DFT results

harmonic transition-state theory on RPBE//rev-vdW-DF2 run on the reaction SiI2CH3* → SiICH3* + I* on Mo/Si-terminated tetragonal MoSi2(110) (remark: further bonds break past the saddle) finished: log10 of the forward rate constant in s⁻¹ (200 °C) = 11.5, log10 of the forward rate constant in s⁻¹ (300 °C) = 11.7, log10 of the forward rate constant in s⁻¹ (400 °C) = 11.8, log10 of the backward rate constant in s⁻¹ (300 °C, per site at unit coverages) = 12.4
harmonic transition-state theory on r2SCAN+rVV10//rev-vdW-DF2 run on reaction RuCp2* → Ru(cyclo[CCHCHCHCH])(Cp)* + H* on Al-terminated RuAl(100) precovered with 2.5 (Cp) per nm², 1.61 nm² cell (remark: the same calculation in rev-vdW-DF2 missed its lab check on clean surfaces' barriers; the saddle has no imaginary mode on a rigid slab; the barrier may be too low, as DFT didn't follow the whole path; DFT didn't follow the whole path; may be too fast, as any rise to the separated fragments isn't counted) finished: log10 of the forward rate constant in s⁻¹ (200 °C) = -5.7, log10 of the forward rate constant in s⁻¹ (300 °C) = -2.8, log10 of the forward rate constant in s⁻¹ (400 °C) = -0.7, log10 of the reaction probability per collision from the gas (300 °C, if the layer doesn't block it) = -13.2
harmonic transition-state theory on optB88-vdW//rev-vdW-DF2 run on elementary step Al(CH3)3* → Al(CH3)2* + CH3* over the Al termination of Al3Ti(110) in the presence of preadsorbed titanium (17.9 atoms/nm²), 1.4 nm² cell (remark: the same calculation in rev-vdW-DF2 missed its lab check on clean surfaces' barriers; the surface itself rearranges; the program warned about an electronic state; an adsorbed state may be short-lived; it may split as it lands; no saddle was found on the path) finished: log10 of the forward rate constant in s⁻¹ (200 °C) = 11.9, log10 of the forward rate constant in s⁻¹ (300 °C) = 12.1, log10 of the forward rate constant in s⁻¹ (400 °C) = 12.3
harmonic transition-state theory on rev-vdW-DF2 run on reaction Ni(acac)2* → Ni(CH3C(O)CC(CH3)O)(acac)* + H* on Al/Ni-terminated NiAl(110) precovered with 11.0 H per nm², 1.64 nm² cell, acac: acetylacetonate (remark: this method missed its lab check on clean surfaces' barriers; may be too fast, as any rise to the separated fragments isn't counted) finished: log10 of the forward rate constant in s⁻¹ (200 °C) = -10.5, log10 of the forward rate constant in s⁻¹ (300 °C) = -6.6, log10 of the forward rate constant in s⁻¹ (400 °C) = -3.8, log10 of the reaction probability per collision from the gas (300 °C, if the layer doesn't block it) = -10.5
harmonic transition-state theory on r2SCAN+rVV10//rev-vdW-DF2 run on reaction Mo(N(CH3)2)4* + H* → Mo(N(CH3)2)3* + HN(CH3)2* on Mo(321) (remark: the same calculation in rev-vdW-DF2 missed its lab check on barriers; the barrier may be far too high, as the path may not begin at the reactant's lowest pose; only an estimate, as no saddle converged) finished: log10 of the forward rate constant in s⁻¹ (200 °C, per site at unit coverages) = 1.8, log10 of the forward rate constant in s⁻¹ (300 °C, per site at unit coverages) = 3.8, log10 of the forward rate constant in s⁻¹ (400 °C, per site at unit coverages) = 5.2, log10 of the backward rate constant in s⁻¹ (300 °C, per site at unit coverages) = -5.2
harmonic transition-state theory on rev-vdW-DF2 run on reaction Hf(NH2)Br3* + H* → Hf(NH2)Br2* + HBr* on the Hf/N-terminated HfN(100) surface (remark: this method missed its lab check on barriers; a lower path, on which other bonds change too, may exist; freeing the products takes more than this barrier; a reactant or product has no intact minimum) finished: log10 of the forward rate constant in s⁻¹ (200 °C, per site at unit coverages) = -20.3, log10 of the forward rate constant in s⁻¹ (300 °C, per site at unit coverages) = -14.3, log10 of the forward rate constant in s⁻¹ (400 °C, per site at unit coverages) = -10.2
harmonic transition-state theory on rev-vdW-DF2 run on surface reaction CO(ads) → C(ads) + O(ads) on Ir(211) with CO preadsorbed at a coverage of 9.1 nm⁻², 1.09 nm² cell (remark: this method missed its lab check on clean surfaces' barriers) finished: log10 of the forward rate constant in s⁻¹ (200 °C) = -15.5, log10 of the forward rate constant in s⁻¹ (300 °C) = -10.6, log10 of the forward rate constant in s⁻¹ (400 °C) = -7.1, log10 of the backward rate constant in s⁻¹ (300 °C, per site at unit coverages) = 3.9, log10 of the reaction probability per collision from the gas (300 °C, if the layer doesn't block it) = -13.3
harmonic transition-state theory on rev-vdW-DF2 run on SiH3CH3* → CH3* + SiH3* on Si-terminated Mo3Si(110) with 3.7 N(CH3)2 nm⁻² preadsorbed, 1.35 nm² cell (remark: this method missed its lab check on clean surfaces' barriers; the layer rearranges into a higher form than its reference, and a lower one may exist; the search may have missed a lower arrangement of the layer) finished: log10 of the forward rate constant in s⁻¹ (200 °C) = 0.0, log10 of the forward rate constant in s⁻¹ (300 °C) = 2.2, log10 of the forward rate constant in s⁻¹ (400 °C) = 3.7, log10 of the backward rate constant in s⁻¹ (300 °C, per site at unit coverages) = 8.7, log10 of the reaction probability per collision from the gas (300 °C, if the layer doesn't block it) = -6.3
harmonic transition-state theory on RPBE//rev-vdW-DF2 run on the reaction CH3OH* → CH2OH* + H* on Rh(111) precovered with 3.0 PF3 per nm², 1.01 nm² cell finished: log10 of the forward rate constant in s⁻¹ (200 °C) = 4.6, log10 of the forward rate constant in s⁻¹ (300 °C) = 6.0, log10 of the forward rate constant in s⁻¹ (400 °C) = 7.0, log10 of the backward rate constant in s⁻¹ (300 °C, per site at unit coverages) = 7.0
harmonic transition-state theory on rev-vdW-DF2 run on the reaction cyclo[C(CH3)(SiI3)CHCHCHCH]* → cyclo[C(CH3)(SiI2)CHCHCHCH]* + I* on Si-terminated HfSi(210) (axes b < c < a) (remark: this method missed its lab check on barriers; an adsorbate has partly split; the barrier may be too low, as DFT didn't follow the whole path; it probably has a faster way to split) finished: log10 of the forward rate constant in s⁻¹ (200 °C) = 12.0, log10 of the forward rate constant in s⁻¹ (300 °C) = 12.0, log10 of the forward rate constant in s⁻¹ (400 °C) = 12.1
harmonic transition-state theory on rev-vdW-DF2 run on reaction Co(acac)3* → Co(acac)2* + acac* on Si-terminated CoSi2(111) precovered with 4.0 Si per nm², 1.49 nm² cell, acac: acetylacetonate (remark: this method missed its lab check on clean surfaces' barriers; DFT didn't follow the whole path) finished: log10 of the forward rate constant in s⁻¹ (200 °C) = 10.0, log10 of the forward rate constant in s⁻¹ (300 °C) = 10.4, log10 of the forward rate constant in s⁻¹ (400 °C) = 10.6, log10 of the reaction probability per collision from the gas (300 °C) = 0.0
harmonic transition-state theory on optB88-vdW//rev-vdW-DF2 run on CoH(PF3)4* dissociation to Co(PF3)4* and H* on the Co/Si-terminated CoSi(100) surface at a preadsorbed P coverage of 5.1 nm⁻², 1.56 nm² cell (remark: the same calculation in rev-vdW-DF2 missed its lab check on clean surfaces' barriers) finished: log10 of the forward rate constant in s⁻¹ (200 °C) = 3.9, log10 of the forward rate constant in s⁻¹ (300 °C) = 5.4, log10 of the forward rate constant in s⁻¹ (400 °C) = 6.5, log10 of the reaction probability per collision from the gas (300 °C) = -6.0
harmonic transition-state theory on rev-vdW-DF2 run on the reaction Ru(C2H5)Cp(CO)2* → RuCp(CO)2* + C2H5* on Ru(0001) precovered with 7.5 CO per nm², 1.59 nm² cell (remark: this method missed its lab check on clean surfaces' barriers; may be too fast, as any rise to the separated fragments isn't counted) finished: log10 of the forward rate constant in s⁻¹ (200 °C) = 7.9, log10 of the forward rate constant in s⁻¹ (300 °C) = 8.7, log10 of the forward rate constant in s⁻¹ (400 °C) = 9.3, log10 of the reaction probability per collision from the gas (300 °C, if the layer doesn't block it) = 0.0
harmonic transition-state theory on rev-vdW-DF2 run on reaction Co(CH3N(CH2)CH2CH2N(CH3)CH3)* → Co* + CH3N(CH2)CH2CH2N(CH3)CH3* on Al/Co-terminated CoAl(110) precovered with 4.4 AlCl per nm², 0.91 nm² cell (remark: this method missed its lab check on clean surfaces' barriers; a lower path may have been missed; DFT didn't follow the whole path) finished: log10 of the forward rate constant in s⁻¹ (200 °C) = -1.0, log10 of the forward rate constant in s⁻¹ (300 °C) = 1.4, log10 of the forward rate constant in s⁻¹ (400 °C) = 3.1, log10 of the backward rate constant in s⁻¹ (300 °C, per site at unit coverages) = 2.3
harmonic transition-state theory on r2SCAN+rVV10//rev-vdW-DF2 run on the reaction SiF* → F* + Si* on Pt(111) (remark: the same calculation in rev-vdW-DF2 missed its lab check on barriers; the saddle has no imaginary mode on a rigid slab) finished: log10 of the forward rate constant in s⁻¹ (200 °C) = -14.3, log10 of the forward rate constant in s⁻¹ (300 °C) = -9.5, log10 of the forward rate constant in s⁻¹ (400 °C) = -6.2, log10 of the backward rate constant in s⁻¹ (300 °C, per site at unit coverages) = 12.6
harmonic transition-state theory on r2SCAN+rVV10//rev-vdW-DF2 run on reaction Ni(acac)* → Ni(CH3C(O)CHC(CH2)O)* + H* on Al-terminated Ni2Al3(10-11), acac: acetylacetonate (remark: the same calculation in rev-vdW-DF2 missed its lab check on barriers; the barrier may be too low, as DFT didn't follow the whole path) finished: log10 of the forward rate constant in s⁻¹ (200 °C) = 10.3, log10 of the forward rate constant in s⁻¹ (300 °C) = 10.7, log10 of the forward rate constant in s⁻¹ (400 °C) = 10.9, log10 of the backward rate constant in s⁻¹ (300 °C, per site at unit coverages) = 9.8